First-principles data

| crystal | case | functional | remark | isotropic ³¹P hyperfine coupling a [MHz] | axial ³¹P hyperfine coupling b (A∥ = a + 2b) [MHz] |
|---|---|---|---|---|---|
| Ga1 P1 | defect pair of interstitial H and a Mg dopant on a Ga site (H_i–Mg_Ga), charge -1, spin 1/2, about Cs symmetry, nucleus: P with 4 Ga at 2.35 to 2.37 Å, 2.37 Å from the atom with the most spin | HSE06 | this charge is never the stable one; the isotropic part lacks core polarization | 178 | 15.9 |